First-principles data

At the PBE+U level, Lu$_2$NiVO$_6$ (P2$_1$/c, No. 14) shows a net magnetization of 0.30 Bohr magnetons per atom.
According to PBE, CoNiCuAl$_3$ (Pm, No. 6) ((010) plane strained biaxially by -1.5%) has a net magnetization of 0.10 Bohr magnetons per atom.
According to LDA, Fe$_6$CuSn$_4$ (R$\bar{3}$m, No. 166) has a net magnetization of 1.10 Bohr magnetons per atom.
According to PBEsol, Fe4CoPdNi2 (Amm2) (+4.5% biaxial strain in the (001) plane, other dimensions held) has a net magnetization of 1.79 Bohr magnetons per atom.